Calculated properties

Formula & Symmetry & Method & Formation energy [eV/atom] \\
\hline
MnPt$_2$O$_6$ & P$\bar{3}$1m & rev-vdW-DF2 & -0.97 \\
MnCo$_3$B$_2$ & Fmm2 & GGA-PBEsol & -0.34 \\